Simulation summary

Formula; Symmetry; Case; Theory; Relative enthalpy ΔH vs. the I-43d polymorph [meV per atom]
Si3N4; P63/m; at 20 GPa, started as P63; PBEsol+D3(BJ); 35.39